When Ti substituting for Mg (3-fold site) in Mg3BN3 (space group P63/mmc) (1 in 24) is calculated with MACE-MPA-0 (machine-learned potential), the ΔE_sub is -1.2 eV. We ran hybrid DFT (HSE06) on Gd substituting for Y (site 2 of 2) in YInO3 (space group P63cm) (1 in 6) (remark: doubtful: it includes the strain energy of another functional's geometry) and found that its ΔE_sub is 0.4 eV. When Cu substituting for Ti in beta-Ti3Au (space group Pm-3n) (1 in 24) is calculated with MACE-MPA-0 (machine-learned potential), the ΔE_sub is 0.8 eV. When V substituting for Ta in HfTaSnSe6 (space group P3m1) (1 in 4) is calculated with PET-OMat-S (machine-learned potential) (remark: doubtful: it includes the strain energy of another functional's geometry), the ΔE_sub is 0.1 eV. We ran DFT (r2SCAN) on a Mo-on-Zn substitution (MoZn) in ZnTe (space group F-43m, no. 216) (1 of 16 replaced) and found that its ΔE_sub is 3.6 eV. When a Sn-on-Ca substitution (SnCa) in titanite-type CaGe2O5 (space group C2/c, no. 15) (1 of 4 replaced) is calculated with DFT (r2SCAN), the ΔE_sub is 5.5 eV. When a Sr-on-Ba substitution (SrBa) in BaYIn2 (space group P4/mmm, no. 123) (1 of 8 replaced) is calculated with r2SCAN+SOC, the ΔE_sub is 0.1 eV. When an Au-on-Al substitution (AuAl) in rhombohedral perovskite BiAlO3 (1 of 8 replaced) is calculated with PET-OMat-S (machine-learned potential), the ΔE_sub is 9.7 eV.